DFT results

| crystal | space group | case | theory | remark | N↑ − N↓ in the atom's Voronoi cell [electrons] |
|---|---|---|---|---|---|
| HfO2 | Pca21 | Sr on Hf's site next to Y on Hf's site, charge 0, spin 1/2, about C1 symmetry, nucleus: Hf with 7 O at 2.06 to 2.27 Å, 2.1 Å from the atom with the most spin | r2SCAN on HSE06 geometries | a lower, rearranged state exists; the electron may be partly the host's own | -0.012 |